{"compound": "Sr15LaCr15TaO64", "space_group": "P-4", "method": "HSE06 hybrid DFT", "theoretical electronic band gap [eV]": 3.22}
{"compound": "hexagonal Ta4Fe2Al (10-11)", "space_group": "P6/mmm, hexagonal", "method": "r2SCAN meta-GGA", "surface energy [J/m²]": 2.71}
{"compound": "Hf3SnN2", "space_group": "P63/mmc", "system": "(20-23) surface", "method": "r2SCAN meta-GGA", "surface energy [J/m²]": 1.66}
{"compound": "monoclinic Cs2ZnGeSe4", "space_group": "C2, monoclinic", "method": "HSE06 hybrid DFT", "theoretical electronic band gap [eV]": 3.10}
{"compound": "monoclinic ZnSc3InGa4TiO15", "space_group": "C2/m, monoclinic", "method": "r2SCAN meta-GGA", "static relative permittivity": 37.8}
{"compound": "orthorhombic Li3AlSb2", "space_group": "Cmce, orthorhombic", "method": "HSE06 with spin-orbit coupling", "difference between the direct and fundamental band gaps (HSE06+SOC) [eV]": 0.00, "HSE06 band gap reduction due to spin-orbit coupling [eV]": 0.21}
{"compound": "trigonal TiFeOs2Al2", "space_group": "P-3m1, trigonal", "method": "r2SCAN meta-GGA", "transport spin polarization (negative if minority spins dominate) [%]": 0.00, "minimum plasma energy ħω_p over all directions [eV]": 1.78, "highest Drude plasma frequency along any direction [eV]": 1.81, "ρλ product [10⁻¹⁶ Ω m²]": 38.4, "best-axis ρλ product [10⁻¹⁶ Ω m²]": 37.6, "ρ0λ along the worst transport axis [10⁻¹⁶ Ω m²]": 40.1}
{"compound": "tetragonal Nb2Se", "space_group": "P4/nmm, tetragonal", "method": "r2SCAN meta-GGA", "density [g/cm³]": 7.48, "cohesive energy (E_coh) [eV per atom]": 5.75, "density of states at the Fermi level [per eV per atom]": 0.653}